Computed values

Crystal; Case; Method; Remark; H(298 K) − ΣH(free reactants, 298 K) [kJ mol⁻¹]
the product complex of the gas-phase abstraction Al(N(CH3)2)3 + NH2 → Al(CH3NCH2)(N(CH3)2)2 + NH3; doublet; PBE0-D3(BJ)//ωB97X-D3(BJ); not checked against measurements; -174.6